Computed values

Crystal; Symmetry; System; Theory; Result
CaZnPtGe2(100); I-4m2; 8.3 Å thick film; r2SCAN+SOC; calculated band gap Eg 0.00 eV
BaLaNO(100); Pca2_1; 11.1 Å thick film; HISS; IP 2.61 eV
Sn2PtS3Se3; P3m1; tin-site germanium (Ge_Sn) (site 2 of 2), 1/8 substitution; LDA; calculated energy of the lowest unoccupied state relative to the highest occupied state 0.000 eV
CsKTl2Se4; I422; -; HSE03; hole effective mass mh* harmonically averaged over directions 0.695 m₀
FeRh2Se4; P-1; iron-site chromium (Cr_Fe), 1/4 substitution; PBEsol; substitution energy E_sub -0.25 eV
NaYSSe(11-20); R3m; 4.0 Å thick film; LDA; E_vac − E_CBM 2.82 eV
ScZr4In; Cmmm; -; mBEEF; electronic density of states near the Fermi level (within about 0.2 eV) 1.060 states/eV per atom
HgZn3STe3(11-20); P3m1; 10.6 Å thick film; LDA; IP 5.26 eV
Cu2Ni3Sn2(010); Cm; 9.7 Å thick film; HISS; calculated band gap Eg 0.00 eV
TlMnAsI6(11-20); P312; 11.0 Å thick film; r2SCAN; IP 5.81 eV
Ti4BiSb3; R3; -; MS-PBEl; electronic density of states near the Fermi level (within about 0.4 eV) 0.595 states/eV per atom
KInCl3; R-3; -; MACE-MPA-0 (machine-learned potential); K0 16 GPa